Simulation summary

When Cu₂CdSnTe₄ in I4̄2m, #121 is calculated with r2SCAN meta-GGA, the density is 5.96 g/cm³, the energy above competing phases is 10 meV/atom and the cohesive energy is 2.92 eV/atom. In experiments on Cu2CdSnTe4 (I-42m), the density is 6.1318 g/cm³ (tetragonal, calculated from lattice parameters, X-ray diffraction).
We ran r2SCAN meta-GGA on FePd6Au in P4/mmm and found that its density is 12.36 g/cm³, its energy above competing phases is 4 meV/atom, its cohesive energy is 4.21 eV/atom and its states at Fermi level is 0.77 per eV per atom.
We ran r2SCAN+rVV10 on CuGeAsTe in I2₁2₁2₁, #24 and found that its density is 5.87 g/cm³, its energy above competing phases is 44 meV/atom and its cohesive energy is 3.48 eV/atom.
We ran r2SCAN+rVV10 on AgMg₂InS₄ in Pmn2₁, #31 and found that its density is 3.55 g/cm³, its energy above competing phases is 28 meV/atom and its cohesive energy is 3.82 eV/atom.
When MnBe₈Sn₃Si₄P₁₆ in I4̄, #82 is calculated with r2SCAN meta-GGA, the density is 3.15 g/cm³, the energy above competing phases is 62 meV/atom, the cohesive energy is 3.97 eV/atom and the states at Fermi level is 0.07 per eV per atom.
When LaAu₃Sn₂ in P6/mmm, #191 is calculated with r2SCAN meta-GGA, the density is 11.45 g/cm³, the energy above competing phases is 231 meV/atom, the cohesive energy is 3.80 eV/atom and the states at Fermi level is 0.50 per eV per atom.
We ran r2SCAN meta-GGA on ZrVAl in Amm2, #38 and found that its density is 5.31 g/cm³, its energy above competing phases is 61 meV/atom, its cohesive energy is 4.97 eV/atom and its states at Fermi level is 0.73 per eV per atom.
When GdThTe6 in Pm is calculated with r2SCAN+rVV10, the density is 6.96 g/cm³, the energy above competing phases is 93 meV/atom, the cohesive energy is 4.23 eV/atom and the states at Fermi level is 0.60 per eV per atom.